crystal, case, functional, remark, result
vapor-phase conversion of Pt(CH₂CHCH₂)₂ into PtH(CH₂CHCH₂)₂(GeH₃) via GeH₄ oxidative addition, -, ωB97X-D3(BJ), -, "ΔS‡ (298 K, 1 bar, singlet path, vs. separated reactants) -139.6 J/(mol K); zero-point energy correction to the activation enthalpy from separated reactants (singlet pathway) 4.8 kJ mol⁻¹"
protolytic ligand substitution of Ti(CH₃)Cl₃(g) with HN(CH₃)₂(g) that produces Ti(N(CH₃)₂)Cl₃(g) and releases CH₄(g), -, ωB97X-D3(BJ), -, "ΔS‡ (298 K, 1 bar, singlet path, vs. separated reactants) -171.4 J/(mol K); zero-point energy correction to the activation enthalpy from separated reactants (singlet pathway) -4.4 kJ mol⁻¹"
insertion SiBr₄(g) + SiHCl(g) → SiHBrClSiBr₃(g), -, ωB97X-D3(BJ), -, "ΔS‡ (298 K, 1 bar, singlet path, vs. separated reactants) -157.3 J/(mol K); zero-point energy correction to the activation enthalpy from separated reactants (singlet pathway) 4.6 kJ mol⁻¹"
gas-phase protolysis Pt(CH3)3Cp + CH3SH → Pt(CH3S)(CH3)2Cp + CH4, -, ωB97X-D3(BJ), -, "ΔS‡ (298 K, 1 bar, singlet path, vs. separated reactants) -175.8 J/(mol K); zero-point energy correction to the activation enthalpy from separated reactants (singlet pathway) -4.9 kJ mol⁻¹"
the gas-phase reaction MoO2Br2 + Si(OH)3(Si(OH)3) → MoO2(Si(OH)3)Br + SiBr(OH)3, "second reactant: a molecular model of an oxygen vacancy, which is an Si-Si bond; surface modeled: silica", ωB97X-D3(BJ) (ωB97X-V for some structures), "another of the model's groups binds in the highest saddle, which may lie too low", "ΔS‡ (298 K, 1 bar, singlet path, vs. separated reactants) -223.4 J/(mol K); zero-point energy correction to the activation enthalpy from separated reactants (singlet pathway) 7.1 kJ mol⁻¹"
the gas-phase abstraction SiF4 + GeH3 → SiF3 + GeH3F, -, ωB97X-D3(BJ), -, S(TS) − S(separated reactants) at 298 K and 1 bar on the doublet spin surface -129.5 J/(mol K); ZPE contribution to ΔH‡ relative to the separated reactants on the doublet surface 5.1 kJ mol⁻¹
gas-phase protolysis MoHCp(CO)3 + N2H4 → MoH(NH2NH)(CO)3 + CpH, -, ωB97X-D3(BJ), -, "ΔS‡ (298 K, 1 bar, singlet path, vs. separated reactants) -176.5 J/(mol K); zero-point energy correction to the activation enthalpy from separated reactants (singlet pathway) -9.4 kJ mol⁻¹"
the gas-phase protolysis Ru(NH2)Cl3 + NH3 → Ru(NH2)2Cl2 + HCl, -, ωB97X-D3(BJ), -, "ΔS‡ (298 K, 1 bar, singlet path, vs. separated reactants) -160.0 J/(mol K); zero-point energy correction to the activation enthalpy from separated reactants (singlet pathway) -2.3 kJ mol⁻¹"
the gas-phase protolysis Co(EtCp)2 + HCOOH → Co(EtCp)(HCOO) + EtCpH, EtCpH: 1-ethylcyclopentadiene, ωB97X-D3(BJ), -, "activation entropy relative to infinitely separated reactants at 298 K and 1 bar, quartet path -141.6 J/(mol K); ΔZPE‡ (quartet path, from separated reactants) -14.3 kJ mol⁻¹"
metathesis reaction WBr₅ + GeH₄ → WHBr₄ + GeH₃Br in the gas phase, -, ωB97X-D3(BJ), -, S(TS) − S(separated reactants) at 298 K and 1 bar on the doublet spin surface -154.5 J/(mol K); ZPE contribution to ΔH‡ relative to the separated reactants on the doublet surface 6.9 kJ mol⁻¹
gas-phase conversion of Ti(NH₂)₂Br₂ to Ti(NH₂)₃Br via protonolysis by NH₃ with release of HBr, -, ωB97X-D3(BJ), -, "ΔS‡ (298 K, 1 bar, singlet path, vs. separated reactants) -151.1 J/(mol K); zero-point energy correction to the activation enthalpy from separated reactants (singlet pathway) -5.8 kJ mol⁻¹"